Calculated properties

formula  space group  functional  remark  mixing energy relative to InAs and GaAs in the P63mc structure [meV per atom]
ordered In0.25Ga0.75As  P3m1, #156  PET-OMAD-S+D3(BJ) (machine-learned potential)  doubtful: the cell and its end members may not have kept one structure  21.05